Simulation summary

When monoclinic ZnWO4 is calculated with HSE06@PBE, the computed Eg is 4.74 eV.
When the (0001) surface of Ti (P6/mmm) (15.8 Å film) is calculated with MACE-MPA-0 (machine-learned potential), the E_surf is 2.39 J/m². Experimentally, Ti (phase not stated) has a mean surface energy of 1.69 J/m² (at melting point).
When corundum-type In2S3 (0001) (thickness t = 11.7 Å) is calculated with SevenNet-l3i5 (machine-learned potential), the E_surf is 0.04 J/m².
We ran DFT-LDA on a neutral Ge monovacancy in Ge3N4 (#220) (28 atoms/cell) and found that its total spin moment ms of the cell is 4 Bohr magnetons and its largest on-site spin moment is 0.447 Bohr magnetons.
We ran DFT (PBE) on CrB-type NiB (001) (thickness t = 4.5 Å) and found that its E_surf is 2.48 J/m².
We ran SCAN on a neutral H interstitial in CsCl-type LiHg (Pm-3m) (32-atom cell, Li-rich) (remark: doubtful: it includes the strain energy of another functional's geometry) and found that its defect formation energy is 0.51 eV.
We ran DFT (PBEsol) on Re2N (#194) and found that its near-Fermi-level density of states (DOS, window half-width ≈ 0.2 eV) is 0.372 states/eV per atom.
We ran DFT (PBEsol) on CsKTl2O2 (#2) and found that its mh* (harmonic average over directions) is 1.509 m_e, its G_VRH is 10.69 GPa, its Young's modulus (Voigt–Reuss–Hill average) is 27.15 GPa, its largest normal-mode wavenumber at the simulation cell's Brillouin-zone center is 357.1 cm^-1, its alloy formation enthalpy from the C2/m parent compounds KTlO and CsTlO is 11.33 meV atom⁻¹ and its VRH Poisson's ratio is 0.270.
We ran r²SCAN+rVV10 on Zn4Se2TeS (100) (#121) (thickness t = 14.2 Å) and found that its E_surf is 1.04 J/m².
When Pb2CGe (11-20) (#160) (thickness t = 6.1 Å) is calculated with DFT (PBE) (remark: doubtful: it includes the strain energy of another functional's geometry), the E_surf is -0.25 J/m².
When W2MoSi6 (#21) is calculated with PET-OMat-S (machine-learned potential), the frequency of the lowest Γ-point optical mode (negative values denote imaginary frequencies) is 141.1 cm^-1.
When Sn2GeSiO8 (#47) is calculated with DFT (PBE) (remark: doubtful: the cell and its end members may not have kept one structure), the alloy formation enthalpy from the Pmmm parent compounds Ge3SiO8 and Sn3SiO8 is -3.121 meV atom⁻¹.
When a S-for-N substitution (site 2 of 4) in Sc6InN7 (#12) (site fraction 1/14) is calculated with DFT (PBEsol), the unit-cell edge length a is 14.01 Å, the cell parameter along the b axis is 3.218 Å, the c lattice constant is 7.881 Å, the mean distance between the dopant and its 6 nearest neighbours is 2.449 Å and the relative change in mean atomic volume is 3.651 %.
We ran DFT-LDA on a neutral N vacancy in Al6C3N2 (R-3m) (33-atom cell, from the pure elements) (remark: doubtful: it includes the strain energy of another functional's geometry) and found that its defect formation energy is 4.92 eV.
When a 2D form of CaAsTe3 (#148) (2-layer) is calculated with HSE06@PBE, the computed Eg is 1.41 eV.
When As substituting for Si in CaGeSi (Cm) (1 in 12) is calculated with r2SCAN meta-GGA (remark: doubtful), the near-Fermi-level density of states (DOS, window half-width ≈ 0.4 eV) is 0.213 states/eV per atom.
We ran r2SCAN meta-GGA on AgIn (P-6m2) and found that its near-Fermi-level density of states (DOS, window half-width ≈ 0.2 eV) is 0.290 states/eV per atom and its average vF is 11.60 10⁵ m/s.
When CaZn3F8 (#221) is calculated with DFT (PBEsol), the V/N is 11.1 Å3/atom.
When a vanadium-for-Ti substitution in Ti3MnO8 (#186) (site fraction 1/6) is calculated with B3LYP, the computed energy of the lowest unoccupied state relative to the highest occupied state is 2.176 eV, the total spin moment ms of the cell is 7 Bohr magnetons and the largest on-site spin moment is 2.995 Bohr magnetons.
When a sheet of Sn3GeO4 is calculated with DFT (PBEsol), the mh* (harmonic average over directions) is 1.080 m_e.
We ran rev-vdW-DF2 on a 2D form of BiSb3S3Te3 (#8) (1 ML) (remark: doubtful) and found that its ionisation energy is 5.53 eV.
We ran WC on C3Si5 (11-20) (#160) (thickness t = 4.8 Å) and found that its near-Fermi-level density of states (DOS, window half-width ≈ 0.2 eV) is 0.255 states/eV per atom.
We ran r2SCAN meta-GGA on Sc2TaNbO8 (#5) and found that its electron effective mass m* is 2.35 m_e.
When HfZr2Ti3N6 (100) (#12) (thickness t = 14.0 Å) is calculated with DFT (PBEsol), the workfunction is 3.02 eV.